According to WC, Na2OPbTe (space group P4/mmm, No. 123) has an absorption edge at α = 10 μm⁻¹ of 0.802 eV, a reflectance R at λ = 589 nm of 45.91 %, a RI at 589 nm of 4.236, a k at 589 nm of 1.977, a RI at 193 nm of 1.371 and a k at 193 nm of 1.569. At the r2SCAN+D3(BJ) level, Pt2S2Se4Ti (space group C2/m, No. 12) (lattice fixed to that of HfPt2S2Se4) (remark: without LO-TO splitting) shows an ω_max(Γ) of 304 1/cm. At the HSE06 hybrid DFT level, AlAuS2 (space group P3m1, No. 156) shows a ΔHf of -0.7 eV atom⁻¹. According to GGA-PBEsol, Ga3Mg3Pt2Zn (space group P-62m, No. 189) has a ρ(300 K) of 12 μΩ·cm.